formula; space group; functional; remark; atomic volume [Å³ per atom]
WMo₃SSe₇; #6; GFN1-xTB (tight binding); doubtful: it relaxed to a cell whose proportions differ from the given one's by over 8%; 19.4